## AlBN2 [P-4m2], at 5 GPa
LDA results
mean atomic volume: 8 A^3/atom